Calculated properties

Formula; Space group; Case; Theory; Result
tetragonal Sc₂WO₆; P4₂/mnm; temperature: 300; hybrid DFT (HSE06); "phonon thermal conductivity in the direction of highest conductivity at room temperature from HSE06 Boltzmann transport calculations 10.06 W/(m K); orientation-averaged phonon thermal conductivity at room temperature excluding phonon-isotope scattering (BTE with the HSE06 hybrid functional) 9.86 W/(m K); four-phonon scattering rate normalized to the total rate for heat-carrying phonons at room temperature (BTE at the HSE06 level) 6.5 %; cutoff MFP giving half of the total lattice thermal conductivity at room temperature by the BTE with the HSE06 hybrid functional 54.0 nm; lattice thermal conductivity along the a axis at room temperature from the Boltzmann transport equation with HSE06 10.06 W/(m K); lattice contribution to the thermal conductivity along b at room temperature (Boltzmann transport, HSE06 hybrid functional) 10.06 W/(m K)"
β-VO(SO₄); -; -; r²SCAN+rVV10; magnetization M 0.00 μ_B/atom
LiCrP2O7; C2; -; r²SCAN+U; "shear elastic modulus 78 GPa; Young modulus 196 GPa"
tetragonal Ca₄LaTe₅; I4/m; -; r²SCAN+rVV10; ΔH_f -1.88 eV/atom